DFT results

Formula & Symmetry & Method & Result \\
\hline
Ti2V & P21/m & r2SCAN+SOC & magneto-crystalline anisotropy energy density K$_{MCA}$ 0.0065 MJ/m³; magnetocrystalline anisotropy (MCA) 0.0020 meV per magnetic atom \\
Co4MnS8 & C2/m & r2SCAN+SOC & magneto-crystalline anisotropy energy density K$_{MCA}$ 0.076 MJ/m³; magnetocrystalline anisotropy (MCA) 0.096 meV per magnetic atom \\
LiGd$_{4}$CuO$_{8}$ & Cmmm, No. 65 & r2SCAN+SOC & magneto-crystalline anisotropy energy density K$_{MCA}$ 0.0009 MJ/m³; magnetocrystalline anisotropy (MCA) 0.0002 meV per magnetic atom \\
MnRh3Pt12 & P4/mmm & r2SCAN+SOC & magneto-crystalline anisotropy energy density K$_{MCA}$ 0.043 MJ/m³; magnetocrystalline anisotropy (MCA) 0.065 meV per magnetic atom \\
V$_{5}$CrAl$_{2}$ & I4/mmm, No. 139 & r2SCAN+SOC & magneto-crystalline anisotropy energy density K$_{MCA}$ -0.30 MJ/m³; magnetocrystalline anisotropy (MCA) -0.050 meV per magnetic atom \\
Ti$_{5}$NbMn$_{4}$ & P4/mmm, No. 123 & r2SCAN+SOC & magneto-crystalline anisotropy energy density K$_{MCA}$ -0.084 MJ/m³; magnetocrystalline anisotropy (MCA) -0.019 meV per magnetic atom \\
Ti$_{3}$Co$_{4}$Ga & R$\bar{3}$m, No. 166 & r2SCAN+SOC & magneto-crystalline anisotropy energy density K$_{MCA}$ -0.0069 MJ/m³; magnetocrystalline anisotropy (MCA) -0.0011 meV per magnetic atom \\
MnFeGe & P$\bar{3}$m1, No. 164 & r2SCAN+SOC & magneto-crystalline anisotropy energy density K$_{MCA}$ -0.12 MJ/m³; magnetocrystalline anisotropy (MCA) -0.015 meV per magnetic atom \\
V6MnFe5 & Immm & r2SCAN+SOC & magneto-crystalline anisotropy energy density K$_{MCA}$ 0.012 MJ/m³; magnetocrystalline anisotropy (MCA) 0.0009 meV per magnetic atom \\
NiRh4CuIn2 & P4/mmm & r2SCAN+SOC & magneto-crystalline anisotropy energy density K$_{MCA}$ -0.35 MJ/m³; magnetocrystalline anisotropy (MCA) -0.26 meV per magnetic atom \\
BaGd$_{2}$PdO$_{5}$ & P4/mbm, No. 127 & r2SCAN+SOC & magneto-crystalline anisotropy energy density K$_{MCA}$ 0.067 MJ/m³; magnetocrystalline anisotropy (MCA) 0.027 meV per magnetic atom \\
KCr$_{5}$O$_{8}$ & C2/m, No. 12 & r2SCAN+SOC & magneto-crystalline anisotropy energy density K$_{MCA}$ 0.017 MJ/m³; magnetocrystalline anisotropy (MCA) 0.0034 meV per magnetic atom \\
Ta$_{2}$Mn$_{3}$Ni & R$\bar{3}$m, No. 166 & r2SCAN+SOC & magneto-crystalline anisotropy energy density K$_{MCA}$ 9.60 MJ/m³; magnetocrystalline anisotropy (MCA) 1.7 meV per magnetic atom \\
ScFe3Ge2 & P63/mmc & r2SCAN+SOC & magneto-crystalline anisotropy energy density K$_{MCA}$ 0.27 MJ/m³; magnetocrystalline anisotropy (MCA) 0.050 meV per magnetic atom; magnetic anisotropy field H$_{K}$ 0.79 T; magnetic hardness parameter √(K/(μ₀M_s²)) 0.67; theoretical maximum energy product 149 kJ/m³ \\
MgFeGa & P4/nmm & r2SCAN+SOC & magneto-crystalline anisotropy energy density K$_{MCA}$ -0.49 MJ/m³; magnetocrystalline anisotropy (MCA) -0.15 meV per magnetic atom \\
Mn3Pd4Pt & Cmmm & r2SCAN+SOC & magneto-crystalline anisotropy energy density K$_{MCA}$ 1.80 MJ/m³; magnetocrystalline anisotropy (MCA) 0.45 meV per magnetic atom; magnetic anisotropy field H$_{K}$ 11 T; magnetic hardness parameter √(K/(μ₀M_s²)) 3.76; theoretical maximum energy product 32 kJ/m³ \\